First-principles data

At the LDA on PBEsol geometries level, a random distribution of interstitial nitrogen in WSi2 (tungsten disilicide) (No. 139) (N_defects/N_sites = 3.2/100) shows a density of states at the Fermi level of 0.13 states/(eV atom).
According to PBE0-D3(BJ)//ωB97X-D3(BJ), the gas-phase dissociative ionization e⁻ + HfCl(NMe2)3 → Hf(NMe2)3⁺ + Cl + 2 e⁻ (remark: not checked against measurements) has a thermochemical threshold energy at 0 K of 10.84 eV.
According to DFT-r2SCAN, an O atom (bonded to 2 In and 2 Ga; 3.54 Å from the defect) at interstitial H (charge +1; as a hydroxyl; nearest metals Ga at 2.4 Å, In at 2.6 Å, In at 2.6 Å, In at 2.9 Å and Ga at 3.2 Å) in In-Ga-Zn oxide (amorphous, 4:1:1 metal atomic ratio) (remark: not checked against measurements; a learned potential made the glass; without the cell's charged background, about 0.2 eV higher per unit of positive charge; with the core hole its sign may differ) has an initial-state O 1s binding-energy shift (relative to its element's mean in the defect-free film) of 0.13 eV and an initial-state O 1s binding-energy shift (relative to the same atom without the defect) of -0.05 eV.
According to rev-vdW-DF2, SiH3SiH2(ads) → SiH3(ads) + SiH2(ads) on NbSi2(10-12) with Si termination (remark: not checked against measurements) has a reaction energy (each species adsorbed separately) of -0.34 eV.